First-principles data

GLLB-SC gives tetragonal BaCuSF (space group P4/nmm, #129) a hole effective mass (harmonic mean over directions) of 1.001 m_0.